DFT results

An O atom (bonded to 1 In and 2 Ga; 3.90 Å from the defect) at an O vacancy holding two H (charge +2; as one H on metal and a hydroxyl; the missing O was bonded to 3 In and 1 Zn; nearest metals In at 2.0 Å, In at 2.3 Å, In at 2.4 Å, Zn at 2.4 Å and Zn at 3.0 Å) in amorphous-phase InGaZnO<sub>4</sub> was studied in HSE06 on r2SCAN geometries (remark: such values missed their lab check; a learned potential made the glass), where its ¹⁷O quadrupole coupling C_Q (eQV_zz/h) equals -3.46 MHz.